Li₂LaCd in Fm3̄m, no. 225; r²SCAN; density: 4.73 g/cm³; cohesive energy: 2.15 eV/atom; states at Fermi level: 1.111 per eV per atom
titanium monotelluride (TiTe) in P6₃/mmc, no. 194; r²SCAN; density: 6.29 g/cm³; energy above competing phases: 50 meV/atom; cohesive energy: 4.24 eV/atom; states at Fermi level: 0.48 per eV per atom
PbGe₂Se₂S in Ama2, no. 40; r2SCAN+rVV10; density: 6.05 g/cm³; energy above competing phases: 58 meV/atom; cohesive energy: 3.63 eV/atom
RbNaSeO₃ in P3̄m1, no. 164; r2SCAN+rVV10; density: 4.00 g/cm³; energy above competing phases: -5 meV/atom; cohesive energy: 3.82 eV/atom
BaB2Se4 in Cccm; r²SCAN; density: 4.52 g/cm³; energy above competing phases: 15 meV/atom; cohesive energy: 4.36 eV/atom
Li₃Zn₂SbO₆ in C2/m, no. 12; r²SCAN; density: 5.31 g/cm³; energy above competing phases: 12 meV/atom; cohesive energy: 4.13 eV/atom
HfNbTe in P4/nmm, no. 129, spin-restricted; vdW-DF3-opt2; density: 9.71 g/cm³; states at Fermi level: 0.783 per eV per atom
LuZr3S6 in C2/m; GGA-PBEsol; density: 5.27 g/cm³; states at Fermi level: 0.50 per eV per atom
YbCdPb in P-62m; r²SCAN; density: 10.08 g/cm³; energy above competing phases: -31 meV/atom; cohesive energy: 2.44 eV/atom; states at Fermi level: 0.32 per eV per atom
LuNiGa₄ in Cmcm, no. 63; r²SCAN; density: 8.71 g/cm³; energy above competing phases: -2 meV/atom; cohesive energy: 3.90 eV/atom; states at Fermi level: 0.27 per eV per atom
arsenic sulfoiodide (AsSI) in Pna2₁, no. 33; r2SCAN+rVV10; density: 4.44 g/cm³; energy above competing phases: -15 meV/atom; cohesive energy: 2.73 eV/atom
alpha-LiMgP; r²SCAN; density: 1.92 g/cm³
LiWO₃F in C2/m, no. 12; r2SCAN+rVV10; density: 5.71 g/cm³; energy above competing phases: 59 meV/atom; cohesive energy: 5.80 eV/atom
ZrCu2Be2 in I4/mmm; r²SCAN; density: 6.28 g/cm³; energy above competing phases: 92 meV/atom; cohesive energy: 4.37 eV/atom; states at Fermi level: 0.62 per eV per atom
TiCu₂P₂ in P3̄m1, no. 164; r²SCAN; density: 5.52 g/cm³; energy above competing phases: -5 meV/atom; cohesive energy: 4.45 eV/atom; states at Fermi level: 0.18 per eV per atom
Mg₂Ru₂SiB in F222, no. 22; r²SCAN; density: 5.40 g/cm³; energy above competing phases: 92 meV/atom; cohesive energy: 4.80 eV/atom; states at Fermi level: 0.33 per eV per atom